Calculated properties

amorphous InGaZnO4 generated with a cooling rate of 3 K/ps, O atom (neighbours Ga at 1.85 Å (which has 3 O), In at 2.19 Å (5 O), In at 2.20 Å (6 O); 3.21 Å from the defect) at an O vacancy (charge +1; the missing O was bonded to 1 Ga and 3 Zn; nearest metals Ga at 1.9 Å, Zn at 2.1 Å, Zn at 2.8 Å, Zn at 3.1 Å and Ga at 3.3 Å)
functional: DFT (r2SCAN)
remark: not checked against measurements; a learned potential made the glass; it may ionize in a larger cell; this form is never the stable one in HSE06
Fermi contact coupling A_iso of ¹⁷O: -39.0 MHz
¹⁷O hyperfine principal value (smallest in magnitude): -28.4 MHz
principal ¹⁷O HFCC (middle in magnitude): -28.5 MHz
¹⁷O hyperfine principal value (largest in magnitude): -60.3 MHz